As2S2Se, phosphorus replacing arsenic (P_{As}) (site 2 of 2) in a sheet, 1 out of 8
functional: WC
remark: doubtful
IP: 5.35 eV

pyroxene-type BiGaO3, (001) surface plane, slab thickness = 19.8 Å
functional: EV93
IP: 4.23 eV

CdZn4SeTe4 (Imm2), (100) surface plane, slab thickness = 8.6 Å
functional: rev-vdW-DF2
IP: 5.35 eV

Cu2CdGeSeTe3 (Cm), (010) surface plane, slab thickness = 8.5 Å
functional: N12
IP: 4.78 eV

Mg2CdZnSe4 (Cm), (010) surface, 6.3 Å film
functional: HISS
IP: 6.86 eV

Ga2PSb (P3m1), (11-20) surface plane, slab thickness = 8.1 Å
functional: r2SCAN+rVV10
IP: 5.16 eV

Cs2MnBr6, (111) film, about 12 Å thick (on the ordered crystal's own axes), with Rb for the outermost Cs
functional: PBEsol
IP: 6.05 eV

FrCdI3 (C2/m), (110) surface plane, slab thickness = 17.4 Å
functional: HISS+SOC
IP: 6.77 eV

LiLaAg2P2, (10-10) film, ≈15-Å-thick layer with the outermost Ag substituted by Cu, indices in the ordered crystal's lattice basis
functional: PBEsol
IP: 3.34 eV

HfPt2Se3Te3 (Cm), sheet, 2 layers thick
functional: EV93
IP: 4.25 eV

CaO3 (Aea2), (100) surface plane, slab thickness = 11.3 Å
functional: BEEF-vdW
IP: 4.98 eV

cerium fluorosulfide (CeSF) (P4/nmm), (001) surface plane, slab thickness = 13.8 Å
functional: HSE06
IP: 6.62 eV

Fr2AgAuCl6 (I4/mmm), (100) surface plane, slab thickness = 10.9 Å
functional: r2SCAN+rVV10
IP: 6.47 eV

iridium(III) fluoride (IrF3) (R-3c), (10-10) surface plane, slab thickness = 7.1 Å
functional: PBEsol
IP: 6.29 eV

Cu2TeCl6 (R-3), sheet, 1 layer
functional: r2SCAN+D3(BJ)
IP: 6.04 eV

CsAuTeSe2 (C2/c), (001) surface plane, slab thickness = 7.3 Å
functional: HSE06
IP: 5.12 eV